Simulation summary

Hf3BN in P21/m
functional: r2SCAN meta-GGA
mass density: 12.89 g cm⁻³
atomization energy per atom: 7.19 eV/atom
Fermi-level density of states: 0.525 per eV per atom

La2Fe2Co12Zn3 in R32
functional: r2SCAN meta-GGA
mass density: 8.22 g cm⁻³
decomposition energy ΔEd (compound minus competing phases): 125 meV atom⁻¹
atomization energy per atom: 4.14 eV/atom
Fermi-level density of states: 0.81 per eV per atom

CeRh6Sb in Fm-3m
functional: r2SCAN meta-GGA
mass density: 11.66 g cm⁻³
decomposition energy ΔEd (compound minus competing phases): -1 meV atom⁻¹
atomization energy per atom: 5.36 eV/atom
Fermi-level density of states: 0.59 per eV per atom

KIr4As3 in P4/mmm
functional: r2SCAN meta-GGA
mass density: 11.18 g cm⁻³
decomposition energy ΔEd (compound minus competing phases): 150 meV atom⁻¹
atomization energy per atom: 5.04 eV/atom
Fermi-level density of states: 0.55 per eV per atom

Li7Ni in Fm-3m
functional: r2SCAN meta-GGA
mass density: 1.37 g cm⁻³
decomposition energy ΔEd (compound minus competing phases): 124 meV atom⁻¹
atomization energy per atom: 1.84 eV/atom
Fermi-level density of states: 0.38 per eV per atom

Nd2ZnGa in Amm2
functional: r2SCAN meta-GGA
mass density: 6.83 g cm⁻³

Al3CrO6 in R3
functional: r2SCAN+U
mass density: 4.31 g cm⁻³
decomposition energy ΔEd (compound minus competing phases): 16 meV atom⁻¹

CuFe3O6 in R3
functional: r2SCAN meta-GGA
mass density: 5.54 g cm⁻³
decomposition energy ΔEd (compound minus competing phases): 15 meV atom⁻¹
atomization energy per atom: 4.90 eV/atom

Rb3FeO4 in I-42m
functional: DFT (PBE)
mass density: 3.55 g cm⁻³
decomposition energy ΔEd (compound minus competing phases): 13 meV atom⁻¹
atomization energy per atom: 3.84 eV/atom

Sc2Hf4O11 in P1
functional: DFT (PBE)
mass density: 7.72 g cm⁻³
decomposition energy ΔEd (compound minus competing phases): 69 meV atom⁻¹
atomization energy per atom: 7.44 eV/atom

sodium ferrate(VI) in Fd-3m
functional: r2SCAN+U
mass density: 3.22 g cm⁻³
decomposition energy ΔEd (compound minus competing phases): 180 meV atom⁻¹

Ca2HfMoO6 in P21/c
functional: r2SCAN+U
mass density: 6.05 g cm⁻³
decomposition energy ΔEd (compound minus competing phases): 10 meV atom⁻¹

RhIrIn2 in Fm-3m
functional: r2SCAN meta-GGA
mass density: 13.11 g cm⁻³
decomposition energy ΔEd (compound minus competing phases): 21 meV atom⁻¹
atomization energy per atom: 4.67 eV/atom
Fermi-level density of states: 0.57 per eV per atom

La3SmAl2 in Pmc21
functional: DFT (PBEsol)
mass density: 6.07 g cm⁻³
Fermi-level density of states: 0.97 per eV per atom

La2BeO4 in P21/m
functional: r2SCAN meta-GGA
mass density: 6.08 g cm⁻³
decomposition energy ΔEd (compound minus competing phases): 64 meV atom⁻¹
atomization energy per atom: 6.71 eV/atom

silver indium ditelluride in Ima2
functional: r2SCAN meta-GGA
mass density: 5.81 g cm⁻³
decomposition energy ΔEd (compound minus competing phases): 38 meV atom⁻¹
atomization energy per atom: 2.79 eV/atom
Fermi-level density of states: 0.04 per eV per atom
measured: AgInTe2 (I-42d): cohesive energy = 2.68 eV per atom (mass spectrometry); AgInTe2 (chalcopyrite, I-42d): density = 6.12 g/cm³ (X-ray)